Calculated properties

With DFT (PBEsol), we obtain for SrAg<sub>2</sub>GaSn (space group Imm2) an E<sub>f</sub> of -0.4 eV atom⁻¹.

With HSE06 hybrid DFT, we obtain for Sr<sub>2</sub>Cu<sub>2</sub>InSi (space group P4mm) (remark: without LO-TO splitting) a top zone-centre optical mode of 255 cm^-1.

Calculations on luzonite-type InGa<sub>3</sub>N<sub>4</sub> with r2SCAN meta-GGA yield a V/N of 12 Å3/atom.

With PET-OMAD-S (machine-learned potential), we obtain for BaRh2Cu (space group R-3m) a minimum optical phonon frequency ω<sub>min</sub> at the Γ point (imaginary modes negative) of 38.22 cm^-1.

Calculations on Cs<sub>2</sub>NaAlBr<sub>3</sub>F<sub>3</sub> (space group Fmm2) with PET-MAD-S 1.6 (machine-learned potential) yield an E<sub>f</sub> of -2.6 eV atom⁻¹.

Calculations on In2GaAlP3Sb (space group Cm) (+2% biaxial strain in the (001) plane) with HSE06 hybrid DFT yield a minimum optical phonon frequency ω<sub>min</sub> at the Γ point (imaginary modes negative) of 65.14 cm^-1.

Calculations on Co<sub>2</sub>Fe<sub>3</sub> (space group C2/m) with r2SCAN meta-GGA (remark: without LO-TO splitting) yield a top zone-centre optical mode of 302 cm^-1.

Calculations on ScRuCo2C (space group P4/mmm) (+2% biaxial strain in the (001) plane, other dimensions held) with HSE06 hybrid DFT (remark: doubtful) yield a minimum optical phonon frequency ω<sub>min</sub> at the Γ point (imaginary modes negative) of 154.3 cm^-1.